Computed values

aq. H2O2 oxidation of Al(OH)2(H2O)-NH2 (Al-N bond, AlN cluster model), 3 additional explicit water molecules, 1 M etchant, stepwise oxidation
functional: LC-ωPBE-D3(BJ)/SMD//B3LYP-D4
remark: this method missed its lab check; the metal has fewer neighbors than in many solids, so may react far more easily than its film; the metal may hold too few waters; ωB97M-V's barriers on metals are below measured ones
Gibbs energy of activation at 25 °C taken as the largest increase from the reactants or any preceding minimum: 175.5 kJ mol⁻¹
log10(k_Eyring/s⁻¹) per bond at 25 °C with 1 mol/L etchant: -18.0

reactant complex (RC) for the ligand-exchange reaction TiH3Cl + AlH3 → TiH4 + AlH2Cl in the gas phase, spin-zero state
functional: ωB97X-D3(BJ)
relative entropy at 298 K and 1 bar (vs. separated reactants): -143.8 J/(mol K)
d(Ti–Al) of the additional bond between the reactants: 2.47 angstrom
MBO(Ti–Al) for the additional bond between reactants 1 and 2: 0.61
d(Ti–H) of the additional bond between the reactants: 1.90 angstrom
MBO(Ti–H) for the additional bond between reactants 1 and 2: 0.38
d(H–Al) of the additional bond between the reactants: 1.65 angstrom

SiO2(101) (α-cristobalite, 4.9 single silanols/nm²), band of the Si-O stretch of OH bonded to Si (2 modes per cell) at the reacting site after the step Hf-O-H* + InMe3 → Hf-O-InMe2* + CH4 (earlier: HfCl4 binds at O-H and loses Cl as HCl, then H2O replaces the grafted group's Cl with OH, releasing HCl (three times)), lateral cell size 1.6 nm²
functional: r2SCAN+rVV10
remark: the product may have lower forms
mean bond distance of the stretching bonds: 1.614 angstrom
interatomic force constant along the bond axis, from the Cartesian Hessian: 28.1 eV/Å²
contribution of the assigned motion to the band: 78 %

baddeleyite (ZrO2), Cl at the O position next to C at the O position, charge 0, spin 1/2, on the O site with 4 Zr at a mean 2.21 Å and the O site with 3 Zr at a mean 2.09 Å, about C1 symmetry, nucleus: Zr with 5 O at 2.06 to 2.26 Å, 1 C at 2.31 Å and 1 Cl at 2.43 Å, 2.31 Å from the atom with the most spin
functional: r2SCAN on HSE06 geometries
remark: this charge is never the stable one
quadrupole interaction constant eQV_zz/h for zirconium-91: -24.2 MHz
site spin magnetisation (Voronoi-cell integration): 0.036 electrons

(V_O + F) complex near the interface of a HfO2/SiO2 stack on a Si(001) substrate (model 2), d = 0.0 Å into Si, interface 1: upper Si(001)/SiO2
functional: HISS
remark: one site in one model; shallow levels aren't counted
equilibrium trap charge state with EF at Ev of Si: 1 e
stable defect charge at the n-type limit of the Si gap (EF = E_CBM): -1 e

c-BN, B interstitial, charge +1, D2d symmetry, local vibrational mode: the 2nd highest of 2, degenerate
functional: HSE06 at r2SCAN's lattice
ω_harm: 1422 cm^-1

gaseous MoBr2(CO)2, name: dibromodicarbonylmolybdenum
functional: binary-encounter-Bethe (BEB) theory on G0W0 levels//ωB97X-D3(BJ)
remark: not checked against measurements
electron-impact TICS at 70 eV: 19.7 Å²
electron-impact TICS at 100 eV: 19.0 Å²
electron-impact TICS at 200 eV: 15.0 Å²
electron-impact TICS at 500 eV: 8.83 Å²
electron-impact TICS at 1000 eV: 5.36 Å²

bare Rh(111), band of the symmetric Si-C stretch of CH3 bonded to Si (one mode per cell) at the reacting site after the step SiMe3(NMe2) → SiMe3* + NMe2*, 1.0 nm² cell
functional: rev-vdW-DF2
remark: such values missed their lab check in r2SCAN+rVV10; the product may have lower forms
harmonic vibrational wavenumber ν̃: 590 cm^-1

monoclinic HfO2 in P21/c, Al on Hf's site next to interstitial Cu, charge +1, spin 1/2, about C1 symmetry, nucleus: Cu with 5 O at 1.90 to 2.30 Å, 1 Al at 2.49 Å and 1 Hf at 2.69 Å, part of the defect and with the most spin
functional: HSE
remark: transition-metal guests' couplings missed their lab check; the orbital term is left out, and may be large
⁶³Cu anisotropic hyperfine constant b (A∥ = a + 2b): -266 MHz

gas-phase dissociative electron attachment e⁻ + ScCp2H → ScCpH + Cp⁻
functional: ωB97M-V//ωB97X-D3(BJ)
remark: not checked against measurements
thermochemical reaction threshold ΔE(0 K): 2.57 eV

loss of one H atom from adsorbed CH3N(CH3)CH2CH2NCH3 to the surface, forming CH3N(CH3)CH2CH2NCH2* and H*, on Al-terminated NiAl(100)
functional: r2SCAN+rVV10//rev-vdW-DF2
remark: not checked against measurements
reaction energy with each species adsorbed separately: -0.48 eV

RuSi in Pm-3m, #221, vacancy-mediated migration of Os, Os substituting for Si together with an Si vacancy as the initial state, whose lowest-energy solute-vacancy complex places Os on an Ru site
functional: r²SCAN
remark: this method missed its lab check; may not be converged with the cell's size
Q at fixed vacancy concentration: 1.58 eV